HSE06 ΔSCF on r²SCAN+rVV10 geometries run on hydroxyl-covered (0001) face of alpha-Al2O3 bearing 15.3 bridged OH groups per square nanometre, Cl atom (in CH3AlCl; bonded to Al; accepting an H bond from O) of the adsorbed product of the step O-H* + AlMe2Cl → O-AlMeCl* + CH4, adsorbate coverage of 0.73 per nm² (remark: its lab check passed, but had no case like this; the product may have lower forms) finished: core-level Cl 2p3/2 binding energy (from the vacuum level of the adsorbate-free surface, calibrated to one measured line) = 201.96 eV
rev-vdW-DF2 run on Ru(EtCp) adsorbed on Ru(10-15) (remark: this method missed its lab check) finished: formation energy (against Ru(s), CH4(g) and H2(g)) = 4.34 eV
r²SCAN+rVV10 run on a shorted capacitor of wurtzite Al0.67Sc0.33N (0001) between Al(111) electrodes, 8 cation planes thick, ordered alloy with zigzag chains of the rarer cation, fcc Al strained to fit the film, abrupt single-domain model, with 1/3 N removed and 1/3 O added for each outermost cation at its top interface, polarized toward the top interface, at the interface that the polarization points toward (remark: not checked against measurements; an electrode reconstructed) finished: areal density of contacts from the film's Al to the electrode's Al = 7.2 per nm², shortest length of contacts from the film's Al to the electrode's Al = 2.61 Å, mean length of contacts from the film's Al to the electrode's Al = 2.75 Å, areal density of contacts from the film's Sc to the electrode's Al = 10.9 per nm², shortest length of contacts from the film's Sc to the electrode's Al = 3.04 Å, mean length of contacts from the film's Sc to the electrode's Al = 3.06 Å
r²SCAN+rVV10 run on H-terminated Si0.75Ge0.25(001)-(2×1) apart from the reaction site, reaction Cl* + H* → HCl(g) (recombinative desorption) at neighbouring atoms of two dimers in one row (Si-Cl and Si-H), cell cross-section 2.41 nm² parallel to the surface (remark: one random arrangement of the alloy) finished: zero-point correction to the reaction energy (to the separated products) = -0.08 eV
DD-PBE0 on HSE06 geometries run on wurtzite GaN [P63mc], Cu on Ga's site, charge +1, spin 3/2, about C3v symmetry, nucleus: Ga with 4 N at 1.94 to 1.96 Å, 6.37 Å from the atom with the most spin, mean of 6 alike finished: net spin on the atom (in its Voronoi cell) = 0.001 electrons
HSE06 (partly with r²SCAN force constants) + T-matrix and Boltzmann transport run on zinc-blende InP [F-43m], Y on In's site, neutral, 1e20 defects/cm³ (remark: the same calculation in r2SCAN missed its lab check) finished: mean phonon-defect scattering rate (0.5 THz) = 0.094 ns⁻¹, mean phonon-defect scattering rate (1 THz) = 2.2 ns⁻¹, mean phonon-defect scattering rate (1.5 THz) = 25 ns⁻¹, mean phonon-defect scattering rate (2 THz) = 41 ns⁻¹, mean phonon-defect scattering rate (3 THz) = 11 ns⁻¹
ωB97M-V/SMD//B3LYP-D4 run on aqueous Si–N bond cleavage in Si(NH2)F2-N(SiH3)2 (Si3N4 cluster model) by H2O with the assistance of H3PO4, explicit solvation by 3 further H2O, 1 mol dm⁻³ etchant, by an associative mechanism (remark: this method missed its lab check; probably overstates the barrier, as another protonated group would leave first; ωB97M-V's Si-N barriers are far below those from measured etch rates) finished: Gibbs energy barrier at 25 °C (largest rise from the reactants or any minimum reached first, even off the path) = 64.9 kJ/mol, log10 of the Eyring rate per bond in s⁻¹ (25 °C, 1 mol/L of etchant) = 1.4
rev-vdW-DF2 run on the reaction AlCpCl* → Al(Cp)* + Cl* on Al/Ir-terminated IrAl(110) (remark: this method missed its lab check) finished: activation barrier from the adsorbed reactant = 1.18 eV
GGA-PBEsol run on body-centered cubic Nb, diffusion of niobium-site tungsten via niobium vacancies, path: the lowest for long-range travel (remark: this method makes the host too soft in shear; a rival form or path lies close; an unconfirmed saddle; this method missed its lab check) finished: slope of the migration barrier with tensile biaxial strain in the (110) plane (minimum over orientations) = -58 meV/%, slope of the migration barrier with tensile biaxial strain in the (110) plane (maximum over orientations) = 60 meV/%, slope of the migration barrier with tensile strain under uniaxial stress along [100] = 1 meV/%
rev-vdW-DF2 run on an adlayer of SiF on Ru/Si-terminated CsCl-type RuSi(110), 0.97 nm² cell (remark: not checked against measurements) finished: mean formation energy per adsorbate (1.0 per nm², against HF(g), SiH4(g) and H2(g)) = -1.82 eV, mean formation energy per adsorbate (4.1 per nm², against HF(g), SiH4(g) and H2(g)) = -1.80 eV, mean formation energy per adsorbate (8.2 per nm², against HF(g), SiH4(g) and H2(g)) = -1.71 eV
rev-vdW-DF2 run on Al(iPr-amd)Cl adsorbed on Al/Ni-terminated NiAl(110), iPr-amd: N,N'-diisopropylacetamidinate finished: shortest bond from adsorbate Al to surface Ni = 2.35 Å, shortest bond from adsorbate Al to surface Al = 3.01 Å, shortest bond from adsorbate Cl to surface Al = 2.57 Å, Al-C bond length within the adsorbate = 2.36 Å, longest C-C bond length within the adsorbate = 1.53 Å, longest Al-N bond length within the adsorbate = 1.94 Å
ωB97M-V//PBE0-D3(BJ) in PySCF run on gas-phase reaction Al(C2H5)2(CH3) → Al(C2H5)(CH3) + C2H5 (remark: not checked against measurements) finished: reaction enthalpy at 298 K = 329.5 kJ/mol